ordered K0.25Na0.75Ta0.5Nb0.5O3 (P-4m2, no. 115) by SevenNet-l3i5+D3(BJ) (machine-learned potential) (remark: doubtful: the cell and its end members may not have kept one structure) => excess enthalpy over a mechanical mixture of Fm-3m K2TaNbO6 and Fm-3m Na2TaNbO6 0.198 meV/atom